low-density non-crystalline InGaZnO4 (mass density 4.75 g/cm³), 24 In atoms, pristine structure from quench run 4 by r²SCAN with semicore states (remark: such values missed their lab check, which had only other elements; a learned potential made the glass) -> mean abs(C_Q) of In-115 over all sites 255 MHz, average magnitude of C_Q(¹¹⁵In) for the 4 In atoms bonded to 4 O 287 MHz, average magnitude of C_Q(¹¹⁵In) for the 19 In atoms bonded to 5 O 253 MHz
amorphous SiO2 with 4.1 OH per nm², reaction O-H* + MoF6 → O-MoF5* + HF at a full inhibitor layer of ethanol (bound by EtOH + OH* → C2H5O* + H2O; 3.4 per nm²), less one molecule per cell,, 1.45 nm² cell by rev-vdW-DF2//r²SCAN+rVV10 (remark: not checked against measurements; one patch of a glass that a learned potential made; the slab has a lower form) -> transition-state energy referenced to the reactants at infinite separation 0.43 eV, transition-state energy relative to the adsorbed state 0.70 eV, energy of the adsorbed products relative to the separated reactants 0.35 eV, ΔE_rxn (separated reactants → separated products) 0.00 eV